DFT results

PET-OMat-S (machine-learned potential) gives a neutral arsenic monovacancy (V_As) in rock-salt SnAs [Fm-3m, #225] (supercell of 32 atoms, under tin-rich conditions) an E_f of 0.75 eV.

r2SCAN predicts that titanium incorporated on the tantalum sublattice (Ti_Ta) (6-fold site) in ZrTa2 [P63/mmc, #194] (1 of 24 replaced) has a unit-cell edge length a of 5.568 Å, a c-axis lattice parameter of 8.946 Å, an average of the 6 shortest interatomic distances from the doping site of 2.757 Å and a per-atom volume change ΔV/V_0 of -0.206 %.

r2SCAN gives UCdO4 [Cmmm, #65] a calculated E_g (direct) of 2.269 eV.

rVV10 gives a 2D sheet of CaSn2O3 [Pnma, #62] (1-layer) a calculated band gap E_g of 2.19 eV.

rev-vdW-DF2 predicts that gallium incorporated on the zinc sublattice (Ga_Zn) (site 4 of 4) in MgZn2O3 [P3m1, #156] (1 of 16 replaced) (remark: doubtful: it includes the strain energy of another functional's geometry) has an energy of substitution of -0.13 eV.

r2SCAN+SOC gives Nb3B2 [P4/mbm] a near-Fermi-level density of states (DOS, window half-width ≈ 0.4 eV) of 0.304 states/eV per atom.

r2SCAN predicts that the (110) surface of Ca2Cr3O8 [C2/m] (10.2 Å film) (remark: doubtful: so small a gap may close between the k-points) has a calculated band gap E_g of 0.04 eV.

r2SCAN predicts that HfPdZn2(110) [F-43m, #216] (8.9-Å-thick slab) has a nearest-neighbor distance averaged over all atoms of 2.646 Å, a geometric slab thickness excluding atomic radii of 7.855 Å and a minimum interatomic distance of 2.599 Å.

vdW-DF2 gives TiCoGe2 [P4/nmm] a near-Fermi-level density of states (DOS, window half-width ≈ 0.4 eV) of 0.643 states/eV per atom.

r2SCAN+D4 predicts that chalcopyrite BeSiAs2 [I-42d] has a heat of formation of -0.30 eV/atom.

PET-MAD-S 1.6 (machine-learned potential) gives Fr3IrF6(110) [Fm-3m, #225] (6.8-Å-thick slab) (remark: doubtful: the cells may differ in a second way, such as a distortion that only some of them made, so their differences needn't come from the stated change) a surface energy σ of 0.19 J/m².

PBEsol predicts that ordered CdS0.2Se0.8(100) [I-4m2, #119] (4.3-Å-thick slab) has a surface energy σ of 0.30 J/m².

MACE-MPA-0 (machine-learned potential) gives BaSr2ReO6 [I4/m, #87] a highest Γ-point phonon frequency of the simulation cell of 730.6 cm⁻¹.

SG4 gives Ca2SnO4(100) [Pbam, #55] (11.5-Å-thick slab) (remark: doubtful: it includes the strain energy of another functional's geometry) a surface energy σ of 1.55 J/m².

PBEsol gives CoNi5(110) [P4/mmm, #123] (5.2-Å-thick slab) (remark: doubtful) a near-Fermi-level density of states (DOS, window half-width ≈ 0.2 eV) of 1.597 states/eV per atom and a near-E_F spin polarization of -68.57 %.

LDA gives a neutral gold monovacancy (V_Au) (site 3 of 6) in SrAu10Zn2 [P-1, #2] (periodic cell with 26 atoms) a near-Fermi-level density of states (DOS, window half-width ≈ 0.4 eV) of 0.294 states/eV per atom.